First-principles data

RPBE run on Ga2In2SSe3, 2D sheet, in-plane εxx = εyy = -0.75% (remark: doubtful) finished: hole effective mass mh* harmonically averaged over directions = 2.596 m0